Simulation summary

compound & symmetry & system & expt. & functional & remark & calculated smallest direct gap [eV] \\
\hline
TlIO3 & R3m & - & - & SCAN+rVV10 & - & 2.675 \\
scandium gallium aluminum nitride Sc$_{2}$GaAl$_{2}$N$_{5}$ & I$\bar{4}$m2 & same cell size and shape as In$_{2}$GaAl$_{2}$N$_{5}$ & - & HISS & - & 4.332 \\
sodium beryllium antimonide NaBeSb & P$\bar{6}$m2 & - & - & AM05 & doubtful: the gap is so narrow that the bands may be crossed or inverted & 1.335 \\
Zn$_{2}$Cd$_{2}$SeS$_{3}$ & C2 & - & - & r²SCAN+D3(BJ) & - & 1.786 \\
platinum tin sulfide PtSnS & Pca2$_{1}$ & - & - & HLE17 & - & 0.567 \\
barium orthostannate & P2$_{1}$/m & at 4 GPa & - & HSE06 & - & 4.575 \\
lithium magnesium mercury nitride Li$_{2}$MgHgN$_{2}$ & R3m & - & - & HSE06 & - & 0.346 \\
indium aluminum nitride InAlN$_{2}$ & R3m & under biaxial strain of +1.6% in the (10$\bar{1}$0) plane & Al0.5In0.5N (alloy, wurtzite, P63mc): optical gap 2.56 eV (film, sputtered on sapphire, degenerate n-type 10^20-10^21 cm-3, Burstein-Moss shifted) & PBEsol & - & 0.615 \\
zinc iridium telluride ZnIr$_{2}$Te$_{4}$ & Fd$\bar{3}$m & - & - & SCAN0 & - & 2.203 \\
sodium magnesium zirconium selenide Na$_{2}$MgZrSe$_{4}$ & P2/m & - & - & HSE12 & - & 1.776 \\
ZnPb$_{3}$STe$_{2}$Se & Pm & uniaxial strain ε = -1.2% along [001] & - & TASK & - & 1.739 \\
strontium magnesium titanium oxide SrMg$_{2}$Ti$_{2}$O$_{7}$ & Imm2 & at 4 GPa & - & HSE06 & - & 4.561 \\